compound; system; theory; isotropic ¹⁴N hfcc [MHz]; ¹⁴N dipolar HFCC A_dip (A∥ = A_iso + 2A_dip) [MHz]; ¹⁴N nuclear quadrupole coupling constant [MHz]; nuclear quadrupole coupling asymmetry η; N↑ − N↓ in the atom's Voronoi cell [electrons]; l = 0 projected spin population in the atom's PAW sphere [electrons]
β-Si3N4; interstitial Pt, charge +1, spin 1/2, about Ci symmetry, nucleus: N with 3 Si at 1.74 to 1.75 Å, 2.67 Å from the atom with the most spin, mean of 2 alike; DFT-HSE06; -1.53; -0.18; -2.12; 0.12; -0.009; -0.001